First-principles data

PBE+D3 gives InB5N6 in Amm2 a calculated direct gap E<sub>g</sub>,dir of 0.973 eV.
LDA predicts that AuLi in Pm-3m (at the lattice parameters of PdLi) (remark: doubtful) has an average v<sub>F</sub> of 8.811 10⁵ m/s.